Computed values

HISS gives N on Si's site near the interface of pseudomorphic Si0.75Ge0.25 on Si(001) (0.3 Å into the Si from interface 1) (remark: one site in one model; the same calculation in HSE06 missed its lab check) an E(+1/0) − EV, with EV of Si0.75Ge0.25 of 0.15 eV and an E(0/-1) − EV, with EV of Si0.75Ge0.25 of 0.91 eV.
HSE06 hybrid DFT predicts that a Si vacancy with added H near the interface of SiO2 on Si0.75Ge0.25(001) strained to Si (3.5 Å into the Si0.75Ge0.25 from interface 1) (remark: one site in one model; one charge is only metastable; the defect moves or rebonds away from this site; this method missed its lab check) has an E(+1/0) − EV, with EV of Si0.75Ge0.25 of -0.29 eV.
HSE06 hybrid DFT gives P replacing Si near the interface of HfO2 over SiO2 on Si0.75Ge0.25(001) strained to the Si lattice (depth 2.1 Å in Si0.75Ge0.25 from interface 1, upper Si0.75Ge0.25(001)/SiO2 interface) (remark: one site in one model; one charge is only metastable; includes a wider rearrangement of the stack; this method missed its lab check) an E(0/-1) − EV, with EV of Si0.75Ge0.25 of 1.02 eV.